Calculated properties

At the r2SCAN level, Si substituting for Ti at the metastable form of the coincidence interface of C54 TiSi2(001) with N-terminated TiN(111) (most stable site, one antisite atom per 1.38 nm², matched at 7:19 surface cells, rotated by 4.2°, TiN strained by -3.1% and -3.6%, with a the shortest axis and c the longest) (remark: an idealized interface, with no sites tried inside the TiN; the clean interface may be only metastable) shows a smallest Si-N interatomic spacing involving the antisite atom of 1.83 Å, a q_Bader(Si antisite) of 1.83 e, a Hirshfeld magnetic moment of the Si antisite of 0.00 μB and a Voronoi cell volume of the Si antisite atom of 11.4 Å^3.